Relaxed structures from a DFT study of Cu on In's site at the P core of the Lomer edge dislocation in InP (F-43m)

They can include metastable forms and reference structures, such as a clean host or a free molecule. Learned potentials proposed many of the starting structures, and made any amorphous part.

The defect in the dipole's cell (CuIn279P280, charge -2), relaxed in r2SCAN:
560
Lattice="20.6708 -20.9767 -2.0937 20.6722 20.9767 2.0832 0 0 16.707" pbc="T T T"
In 13.109 -12.522 -0.092
In 20.687 -18.76 -0.007
P 22.853 -17.26 -0.007
P 18.715 -17.211 -0.005
In 21.251 -12.774 -0.006
In 25.391 -12.803 -0.006
In 17.192 -12.645 -0.01
P 23.342 -11.263 -0.005
P 27.552 -11.349 -0.007
P 19.276 -11.202 -0.001
P 11.021 -11.115 -0.003
P 15.201 -11.122 -0.008
In 8.952 -6.93 -0.01
In 13.092 -6.929 -0.002
In 17.183 -6.84 0.001
In 21.2 -6.741 -0.002
In 25.362 -6.732 -0.006
In 29.586 -6.647 -0.007
In 33.801 -6.647 -0.008
P 11.022 -5.541 -0.004
P 6.936 -5.436 -0.01
P 15.108 -5.436 0.005
P 19.122 -5.233 0.001
P 23.238 -5.227 -0.004
P 27.419 -5.172 -0.006
P 35.968 -5.174 -0.009
P 31.694 -5.058 -0.008
In 9.652 -1.229 -0.005
In 12.392 -1.228 -0.003
In 1.56 -0.768 -0.003
In 5.72 -0.849 -0.006
In 16.324 -0.848 0
In 20.484 -0.767 -0.002
In 24.704 -0.728 -0.005
In 38.684 -0.728 -0.01
In 29.009 -0.611 -0.006
In 34.379 -0.612 -0.009
P 31.69 4.598 1.879
In 29.606 8.453 1.99
P 20.224 -20.212 2.081
In 23.113 -15.784 2.082
In 18.984 -15.742 2.08
P 21.102 -14.25 2.083
P 25.275 -14.312 2.082
P 17.108 -14.077 2.084
In 19.287 -9.756 2.086
In 23.359 -9.759 2.083
In 27.548 -9.796 2.081
In 11.022 -9.713 2.068
In 15.202 -9.717 2.073
P 8.927 -8.327 2.082
P 13.117 -8.328 2.089
P 17.257 -8.264 2.087
P 25.451 -8.256 2.082
P 21.31 -8.221 2.086
P 29.622 -8.207 2.081
In 11.022 -4.135 2.083
In 7.063 -4.019 2.077
In 14.981 -4.019 2.092
In 18.9 -3.769 2.089
In 23.024 -3.737 2.084
In 27.277 -3.651 2.082
In 36.11 -3.653 2.079
In 31.694 -3.5 2.082
P 9.073 -2.58 2.083
P 12.971 -2.58 2.086
P 5.254 -2.281 2.082
P 16.79 -2.281 2.089
P 20.884 -2.225 2.086
P 25.053 -2.208 2.083
P 38.334 -2.208 2.078
P 29.374 -2.107 2.081
P 34.014 -2.108 2.078
In 8.498 2.007 2.084
In 13.546 2.007 2.086
In 4.202 2.181 2.086
In 17.841 2.182 2.084
In 22.027 2.217 2.083
In 26.136 2.263 2.08
In 37.249 2.263 2.075
In 29.976 2.856 2.079
In 33.406 2.855 2.075
P 11.022 3.207 2.085
P 6.454 3.611 2.087
P 15.59 3.611 2.084
P 19.862 3.717 2.084
P 23.998 3.765 2.083
P 27.815 4.089 2.068
P 35.567 4.088 2.067
In 8.942 8.01 2.086
In 13.102 8.009 2.085
In 17.326 8.174 2.083
In 21.466 8.202 2.08
In 25.525 8.333 2.072
P 11.023 9.605 2.086
P 15.164 9.627 2.085
P 19.374 9.713 2.083
P 23.44 9.776 2.081
P 27.515 9.855 2.072
In 25.534 14.136 2.077
In 17.355 14.244 2.084
In 21.516 14.235 2.081
P 19.478 15.75 2.083
P 23.594 15.744 2.078
In 31.694 5.756 4.062
P 29.615 7.137 4.146
P 33.773 7.136 4.146
In 20.688 -18.763 4.17
P 22.852 -17.26 4.17
P 18.718 -17.209 4.172
In 21.252 -12.774 4.172
In 25.39 -12.803 4.171
In 17.195 -12.648 4.171
In 13.117 -12.469 4.153
P 23.342 -11.263 4.172
P 27.552 -11.349 4.17
P 19.276 -11.202 4.175
P 11.022 -11.093 4.173
P 15.218 -11.104 4.173
In 8.951 -6.925 4.167
In 13.093 -6.925 4.175
In 17.182 -6.842 4.175
In 21.2 -6.742 4.174
In 25.361 -6.733 4.17
In 29.585 -6.649 4.169
In 33.802 -6.649 4.169
P 11.022 -5.539 4.173
P 6.935 -5.434 4.167
P 15.109 -5.434 4.181
P 19.121 -5.234 4.176
P 23.238 -5.227 4.173
P 27.418 -5.174 4.169
P 35.969 -5.175 4.167
P 31.694 -5.061 4.169
In 9.652 -1.228 4.172
In 12.392 -1.228 4.174
In 1.56 -0.768 4.173
In 5.72 -0.849 4.17
In 16.325 -0.848 4.177
In 20.485 -0.768 4.174
In 24.703 -0.73 4.171
In 38.685 -0.73 4.166
In 28.998 -0.623 4.169
In 34.391 -0.625 4.166
P 7.933 0.615 4.172
P 14.111 0.615 4.175
P 3.749 0.735 4.174
P 18.295 0.735 4.173
P 22.491 0.765 4.172
P 26.711 0.828 4.171
P 36.676 0.828 4.167
P 30.581 1.404 4.165
P 32.808 1.402 4.163
In 11.022 4.803 4.173
In 6.647 5.103 4.175
In 15.397 5.104 4.172
In 19.603 5.193 4.172
In 23.732 5.235 4.167
In 27.721 5.519 4.152
In 35.666 5.518 4.153
P 8.918 6.442 4.174
P 13.126 6.441 4.173
P 17.44 6.664 4.172
P 21.613 6.726 4.17
P 25.607 6.901 4.166
In 11.023 11.17 4.174
In 15.169 11.18 4.173
In 19.357 11.217 4.171
In 23.429 11.221 4.167
In 27.515 11.259 4.153
P 17.266 12.72 4.172
P 25.459 12.713 4.164
P 13.094 12.769 4.174
P 21.407 12.756 4.169
In 19.693 17.239 4.171
In 23.817 17.208 4.166
P 21.833 18.752 4.168
P 31.694 4.497 6.234
In 29.598 8.507 6.236
P 20.224 -20.212 6.259
In 23.113 -15.785 6.259
In 18.987 -15.743 6.261
P 25.275 -14.312 6.259
P 21.103 -14.25 6.261
P 17.109 -14.078 6.264
In 19.289 -9.756 6.264
In 23.36 -9.76 6.26
In 27.547 -9.797 6.258
In 11.022 -9.702 6.263
In 15.208 -9.708 6.265
P 8.924 -8.324 6.259
P 13.12 -8.324 6.266
P 17.263 -8.259 6.266
P 25.451 -8.257 6.259
P 21.31 -8.22 6.263
P 29.621 -8.208 6.257
In 11.022 -4.135 6.262
In 7.063 -4.019 6.255
In 14.982 -4.018 6.27
In 18.899 -3.771 6.266
In 23.022 -3.738 6.261
In 27.274 -3.656 6.258
In 36.114 -3.658 6.256
In 31.694 -3.506 6.259
P 9.073 -2.58 6.26
P 12.971 -2.579 6.263
P 5.253 -2.281 6.259
P 16.791 -2.28 6.266
P 20.883 -2.226 6.263
P 25.052 -2.208 6.26
P 38.334 -2.209 6.255
P 29.372 -2.112 6.257
P 34.016 -2.113 6.254
In 8.498 2.006 6.261
In 13.546 2.007 6.263
In 4.202 2.18 6.263
In 17.842 2.181 6.261
In 22.027 2.214 6.26
In 26.125 2.257 6.256
In 37.262 2.257 6.253
In 29.929 2.775 6.254
In 33.456 2.772 6.254
P 11.022 3.207 6.262
P 6.453 3.61 6.263
P 15.591 3.611 6.261
P 19.863 3.717 6.261
P 23.996 3.768 6.259
P 27.816 4.085 6.253
P 35.568 4.082 6.252
In 8.942 8.009 6.262
In 13.102 8.009 6.261
In 17.326 8.173 6.26
In 21.465 8.202 6.258
In 25.521 8.329 6.253
P 11.022 9.604 6.262
P 15.164 9.627 6.261
P 19.374 9.713 6.259
P 23.44 9.776 6.257
P 27.498 9.873 6.253
In 25.535 14.135 6.251
In 17.356 14.243 6.261
In 21.517 14.235 6.257
P 19.478 15.75 6.259
P 23.595 15.743 6.254
In 20.689 -18.763 8.348
P 22.852 -17.26 8.348
In 25.39 -12.803 8.348
P 23.342 -11.263 8.349
P 27.552 -11.35 8.347
In 25.36 -6.734 8.348
In 29.584 -6.651 8.346
In 33.803 -6.651 8.346
P 6.935 -5.434 8.344
P 23.238 -5.227 8.35
P 27.418 -5.175 8.347
P 35.969 -5.177 8.345
P 31.694 -5.064 8.346
In 9.652 -1.228 8.349
In 1.56 -0.769 8.35
In 5.719 -0.849 8.348
In 24.701 -0.732 8.349
In 38.687 -0.733 8.344
In 28.986 -0.637 8.347
In 34.402 -0.639 8.345
P 7.933 0.615 8.349
P 22.491 0.765 8.349
P 26.71 0.83 8.348
P 36.678 0.829 8.344
P 30.578 1.39 8.346
P 32.809 1.387 8.346
In 15.397 5.104 8.349
In 19.603 5.193 8.349
In 23.729 5.234 8.348
In 27.71 5.51 8.347
In 35.677 5.508 8.346
In 31.694 5.819 8.346
P 13.126 6.441 8.35
P 17.441 6.664 8.349
P 21.613 6.727 8.348
P 25.606 6.9 8.346
P 29.595 7.144 8.346
P 33.793 7.144 8.346
In 15.169 11.179 8.35
In 19.357 11.216 8.348
In 23.428 11.22 8.346
In 27.508 11.269 8.345
P 17.266 12.719 8.349
P 25.454 12.718 8.343
P 21.406 12.756 8.346
In 19.694 17.238 8.348
In 23.818 17.206 8.343
P 21.834 18.751 8.345
P 18.719 -17.209 8.351
In 21.252 -12.774 8.351
In 17.195 -12.648 8.357
In 13.119 -12.469 8.373
P 19.276 -11.202 8.352
P 11.022 -11.093 8.353
P 15.219 -11.104 8.356
In 8.951 -6.926 8.35
In 13.093 -6.925 8.358
In 17.181 -6.842 8.358
In 21.2 -6.742 8.352
P 11.022 -5.539 8.35
P 15.109 -5.434 8.358
P 19.121 -5.234 8.355
In 12.392 -1.228 8.352
In 16.325 -0.848 8.354
In 20.484 -0.768 8.351
P 14.111 0.615 8.352
P 3.749 0.735 8.351
P 18.295 0.735 8.35
In 11.022 4.803 8.35
In 6.647 5.103 8.352
P 8.918 6.441 8.351
In 11.022 11.169 8.351
P 13.095 12.768 8.35
P 20.224 -20.212 10.437
In 23.113 -15.784 10.437
In 18.984 -15.741 10.442
P 21.103 -14.25 10.439
P 25.275 -14.312 10.437
P 17.108 -14.077 10.444
In 19.287 -9.756 10.442
In 23.359 -9.76 10.438
In 27.547 -9.797 10.435
P 8.927 -8.328 10.436
P 13.118 -8.327 10.444
P 17.257 -8.264 10.445
P 25.45 -8.257 10.436
P 21.31 -8.221 10.44
P 29.621 -8.208 10.435
In 11.022 -4.135 10.44
In 7.064 -4.019 10.433
In 14.981 -4.019 10.448
In 18.9 -3.769 10.442
In 23.023 -3.738 10.438
In 27.274 -3.656 10.436
In 36.114 -3.658 10.434
In 31.694 -3.506 10.433
P 9.073 -2.579 10.437
P 12.971 -2.58 10.44
P 5.254 -2.281 10.436
P 16.791 -2.281 10.443
P 20.884 -2.224 10.44
P 25.053 -2.208 10.438
P 38.334 -2.209 10.432
P 29.373 -2.112 10.437
P 34.016 -2.114 10.435
In 8.498 2.006 10.438
In 13.546 2.007 10.44
In 4.202 2.18 10.44
In 17.842 2.181 10.439
In 22.027 2.214 10.439
In 26.125 2.258 10.44
In 37.262 2.257 10.436
In 29.93 2.775 10.439
In 33.457 2.772 10.438
P 11.022 3.207 10.439
P 6.453 3.611 10.441
P 15.591 3.611 10.438
P 19.863 3.717 10.438
P 23.997 3.767 10.438
P 27.818 4.084 10.44
P 35.569 4.083 10.44
In 8.942 8.009 10.44
In 13.102 8.009 10.438
In 17.326 8.173 10.437
In 21.465 8.202 10.437
In 25.521 8.329 10.439
P 11.022 9.604 10.439
P 15.164 9.627 10.438
P 19.374 9.713 10.437
P 23.441 9.775 10.434
P 27.498 9.873 10.436
In 25.536 14.134 10.435
In 17.357 14.241 10.438
In 21.517 14.235 10.435
P 19.479 15.749 10.436
P 23.596 15.742 10.432
In 11.023 -9.713 10.457
In 15.202 -9.718 10.457
P 31.695 4.497 10.458
In 29.599 8.507 10.456
In 20.688 -18.76 12.525
P 22.853 -17.26 12.525
P 18.717 -17.211 12.527
In 21.251 -12.774 12.529
In 25.391 -12.803 12.525
In 17.192 -12.645 12.538
P 23.342 -11.263 12.526
P 27.552 -11.349 12.524
P 19.276 -11.201 12.529
P 11.023 -11.115 12.529
P 15.201 -11.123 12.538
In 8.953 -6.93 12.527
In 13.092 -6.929 12.536
In 17.183 -6.84 12.532
In 21.2 -6.742 12.528
In 25.361 -6.733 12.525
In 29.585 -6.649 12.523
In 33.802 -6.649 12.522
P 11.022 -5.541 12.527
P 6.936 -5.436 12.521
P 15.108 -5.436 12.535
P 19.122 -5.232 12.53
P 23.238 -5.227 12.526
P 27.419 -5.174 12.525
P 35.969 -5.175 12.523
P 31.694 -5.061 12.523
In 9.652 -1.228 12.526
In 12.392 -1.228 12.529
In 1.56 -0.768 12.528
In 5.72 -0.849 12.524
In 16.325 -0.848 12.531
In 20.485 -0.767 12.529
In 24.703 -0.729 12.527
In 38.685 -0.731 12.521
In 28.997 -0.623 12.526
In 34.391 -0.626 12.523
P 7.933 0.615 12.526
P 14.111 0.615 12.529
P 3.749 0.735 12.528
P 18.295 0.735 12.527
P 22.492 0.766 12.527
P 26.712 0.829 12.526
P 36.676 0.828 12.522
P 30.58 1.404 12.529
P 32.808 1.401 12.528
In 11.022 4.803 12.527
In 6.648 5.103 12.529
In 15.397 5.104 12.526
In 19.603 5.193 12.527
In 23.732 5.235 12.529
In 27.722 5.519 12.54
In 35.666 5.518 12.54
P 8.918 6.442 12.528
P 13.126 6.441 12.527
P 17.441 6.664 12.526
P 21.614 6.726 12.525
P 25.608 6.9 12.526
P 29.616 7.135 12.545
P 33.772 7.136 12.545
In 11.023 11.169 12.528
In 15.169 11.179 12.527
In 19.358 11.216 12.526
In 23.43 11.221 12.524
In 27.516 11.258 12.537
P 17.266 12.719 12.527
P 25.46 12.712 12.523
P 13.095 12.768 12.528
P 21.407 12.756 12.523
In 19.694 17.238 12.524
In 23.817 17.208 12.52
P 21.833 18.752 12.522
In 13.11 -12.524 12.617
In 31.695 5.753 12.631
P 20.224 -20.212 14.613
In 23.109 -15.782 14.613
In 18.968 -15.738 14.615
P 21.096 -14.252 14.615
P 25.274 -14.312 14.613
P 17.09 -14.081 14.618
In 19.289 -9.756 14.618
In 23.361 -9.759 14.614
In 27.548 -9.796 14.612
In 11.022 -9.724 14.617
In 15.211 -9.714 14.619
P 8.926 -8.333 14.612
P 13.118 -8.332 14.62
P 17.263 -8.259 14.62
P 25.451 -8.256 14.613
P 21.311 -8.22 14.617
P 29.622 -8.207 14.612
In 11.022 -4.136 14.615
In 7.063 -4.02 14.608
In 14.981 -4.02 14.624
In 18.9 -3.769 14.619
In 23.024 -3.737 14.615
In 27.277 -3.651 14.613
In 36.111 -3.653 14.61
In 31.694 -3.5 14.61
P 9.073 -2.58 14.614
P 12.971 -2.58 14.617
P 5.254 -2.281 14.612
P 16.79 -2.281 14.62
P 20.883 -2.225 14.616
P 25.053 -2.208 14.614
P 38.334 -2.208 14.609
P 29.374 -2.107 14.614
P 34.014 -2.109 14.611
In 8.498 2.007 14.614
In 13.546 2.007 14.617
In 4.203 2.181 14.617
In 17.841 2.182 14.615
In 22.028 2.217 14.616
In 26.137 2.264 14.617
In 37.25 2.263 14.613
In 29.979 2.854 14.618
In 33.408 2.853 14.614
P 11.022 3.207 14.615
P 6.454 3.611 14.617
P 15.59 3.611 14.615
P 19.862 3.717 14.615
P 23.998 3.766 14.615
P 27.818 4.089 14.625
P 35.569 4.088 14.625
In 8.942 8.009 14.617
In 13.103 8.009 14.615
In 17.326 8.174 14.615
In 21.466 8.202 14.615
In 25.525 8.332 14.62
P 11.023 9.604 14.616
P 15.164 9.627 14.615
P 19.375 9.713 14.614
P 23.441 9.775 14.611
P 27.516 9.852 14.618
In 25.534 14.136 14.608
In 17.356 14.242 14.615
In 21.516 14.235 14.611
P 19.478 15.749 14.613
P 23.594 15.744 14.608
In 29.609 8.453 14.7
P 31.695 4.597 14.813
P 7.934 0.615 16.702
P 14.111 0.615 16.705
P 3.749 0.734 16.705
P 18.295 0.735 16.704
P 22.491 0.765 16.703
P 26.712 0.827 16.702
P 36.676 0.826 16.697
P 30.579 1.413 16.702
P 32.809 1.411 16.698
In 11.022 4.803 16.704
In 6.647 5.104 16.706
In 15.398 5.105 16.703
In 19.608 5.195 16.703
In 23.749 5.238 16.702
In 27.794 5.576 16.7
In 35.597 5.575 16.699
Cu 31.697 5.792 16.7
P 8.918 6.442 16.705
P 13.127 6.441 16.704
P 17.442 6.665 16.702
P 21.621 6.725 16.702
P 25.628 6.896 16.7
P 29.815 6.995 16.699
P 33.578 6.996 16.7
In 11.023 11.17 16.705
In 15.168 11.18 16.703
In 19.357 11.217 16.702
In 23.427 11.22 16.699
In 27.506 11.262 16.698
P 17.265 12.72 16.703
P 25.453 12.717 16.697
P 13.094 12.769 16.705
P 21.405 12.757 16.7
In 19.693 17.239 16.701
In 23.817 17.208 16.696
P 21.833 18.752 16.699
